When a neutral S atom on Si's site in H-covered Si(001)-2×1, strained by +1.5% in its plane (A = 2.44 nm² per surface cell) is calculated with HSE06-D3(BJ)//r²SCAN+rVV10 (remark: r2SCAN+rVV10 missed its lab check; its electronic state is in doubt; may include the trapping of the dopant's carrier), the energy of the atom in the fourth layer under a dimer row relative to the ninth layer is -0.11 eV, the layer-9-to-layer-6 segregation energy, negative values favour segregation is -0.06 eV and the segregation energy from the ninth atomic layer to the top atomic layer, with that site's H released to the gas as ½ H2, negative if favourable is -1.38 eV.